DFT results

| formula | case | functional | rise of the Pt (at 236.06 fs) [Å] | rise of the Pt (at 314.06 fs) [Å] |
|---|---|---|---|---|
| bare Pt(110) slab | recoil ejection of Pt from the surface, kick along the outward normal to the Pt atom, which has 7 Pt-Pt bonds to the surface and is outermost, 0.87 nm² cell at 0 K, one trajectory after a recoil of 6.973 eV | r2SCAN molecular dynamics | 3.53 | 4.00 |